Simulation summary

cubic disodium molybdate
functional: DFT-r2SCAN
net spin moment: 0.00 μ_B/atom

MgZr<sub>2</sub>RuH<sub>4</sub> (P4/mmm, no. 123)
functional: DFT-PBEsol
net spin moment: 0.00 μ_B/atom

ScAl<sub>3</sub>N<sub>4</sub> (Pmn2<sub>1</sub>, no. 31)
functional: DFT-r2SCAN
net spin moment: 0.00 μ_B/atom

Cs<sub>4</sub>Ni<sub>6</sub>Sb<sub>3</sub>As<sub>3</sub> (P-6m2, no. 187)
functional: r²SCAN+rVV10
net spin moment: 0.00 μ_B/atom

Na2Li2CaP2 (R-3m)
functional: r²SCAN+rVV10
net spin moment: 0.00 μ_B/atom

rock-salt yttrium(III) nitride (Fm-3m, no. 225)
functional: DFT-HSE06
net spin moment: 0.00 μ_B/atom

CuNbCl6 (Cm)
functional: r²SCAN+D4
net spin moment: 0.00 μ_B/atom

Ti<sub>4</sub>CNF<sub>4</sub> (P2/m, no. 10)
functional: r²SCAN+rVV10
net spin moment: 0.00 μ_B/atom

Ti<sub>2</sub>CuBe<sub>2</sub> (P4/mbm, no. 127)
functional: DFT-r2SCAN
net spin moment: 0.00 μ_B/atom

ZrCrB<sub>4</sub> (Cmmm, no. 65)
functional: DFT-PBE
net spin moment: 0.00 μ_B/atom

Rb2NiP2 (Cmcm)
functional: r²SCAN+rVV10
net spin moment: 0.00 μ_B/atom

SrMg2Sn2 (P4/nmm)
functional: r²SCAN+rVV10
net spin moment: 0.00 μ_B/atom